Calculations on (benzene)(1,3-cyclohexadiene)ruthenium adsorbed on bare RuAl(110) (molecular adsorbate, areal density 1.00 nm⁻²) with r2SCAN+rVV10 (remark: partly dissociated, with a bond stretched by over 18%; at best metastable, as a reacted form is lower in r2SCAN+rVV10) yield a largest change in carbon-carbon bond length on adsorption of 0.066 Å.

With r2SCAN+rVV10, we obtain for CoCp(CO)2 adsorbed on bare bixbyite Y2O3(111) (coverage 0.52 per nm², intact) a largest change in carbon-carbon bond length on adsorption of -0.013 Å.